DFT results

| Formula | Symmetry | System | Functional | Remark | Result |
|---|---|---|---|---|---|
| HfN on nitride planes Al·Al·Al·Al·Al·Al·Al·Al·Al·Al·Al·Ga·Ga·Ga on GaN at −1% strain, In in channel plane 2 | - | - | LDA | planes in order from the GaN | carrier density per unit area 39.5 10¹²/cm²; minimum nitride-plane buckling 0.55 angstrom; depth of the two-dimensional electron gas 3.37 angstrom |
| GaAs doped to 10^19.6 cm⁻³ with zinc, grown at 475 °C in 10^−1 bar of hydrogen with the anion chemical potential a fraction 0.7 of the way from the anion-poor to the anion-rich limit, and subsequently annealed at 475 °C | - | - | HSE (33% exact exchange) with charged-cell correction | - | acceptor depth 0.0236 eV |
| triclinic Pb₃Mg₄TiO₁₂ | No. 1 | - | r2SCAN+rVV10 | - | net magnetization 0.00 μB/atom |
| rhombohedral KZrSe₂ | No. 166 | (101̄4) surface plane | r2SCAN | - | specific surface energy 0.32 J/m2 |
| orthorhombic SrNiSi₂ | No. 63 | (130) surface plane, nonmagnetic calculation | r2SCAN | - | specific surface energy 1.01 J/m2 |
| tetragonal BaMg₂Ge₂ | No. 139 | (112) surface plane | r2SCAN | - | specific surface energy 0.80 J/m2 |
| rocksalt SrO | No. 225 | - | r2SCAN | - | net magnetization 0.00 μB/atom |
| orthorhombic K₃VO₄ | No. 62 | - | r2SCAN | - | ε_elec from r2SCAN 2.69 |
| trigonal EuZn₂P₂ | No. 164 | - | r2SCAN | - | heat of formation -0.86 eV per atom |
| Na2HfBr6 | R-3 | - | r2SCAN+rVV10 | - | atomic volume 29.6 Å^3/atom |
| Pt/Ir(111) (ε = +1%, T = 150 °C, p = 10000 Pa) | - | - | PBE | - | minimum energy change for swapping with a second-layer atom 0.49 eV; activation energy of the reaction between O and H atoms 0.87 eV; activation energy for OH + H 0.26 eV; common logarithm of the cleaning duration in seconds -2.41 |
| orthorhombic CsAu₂Sn | No. 63 | (010) surface plane | r2SCAN | - | electron work function 1.47 eV |